Calculated properties

## Na2Ni2TeO6 [C2/m]
r²SCAN+U results
magnetization M: 0.00 μB per atom

## monoclinic Pt2RhNi8 [C2/m, monoclinic]
r2SCAN meta-GGA results
magnetization M: 0.74 μB per atom

## cubic AuCaBa2O6 [Fm-3m, cubic]
r2SCAN meta-GGA results
magnetization M: 0.10 μB per atom

## rhombohedral NiLa2Sr [R3m, rhombohedral]
r2SCAN meta-GGA results
magnetization M: 0.17 μB per atom

## cubic Pa3AcRb4O12 [Im-3m, cubic]
r2SCAN meta-GGA results
magnetization M: 0.03 μB per atom

## PbVWO6 [C2]
r²SCAN+U results
magnetization M: 0.11 μB per atom

## rhombohedral Np3YLi4Se8 [R-3m, rhombohedral]
r2SCAN meta-GGA results
magnetization M: 0.75 μB per atom

## tetragonal RhVGe [P4/nmm, tetragonal]
r2SCAN meta-GGA results
magnetization M: 0.00 μB per atom